Computed values

potassium germanium triiodide [R3m] / DFT-LDA / highest zone-centre vibration of the computed cell 173.2 cm⁻¹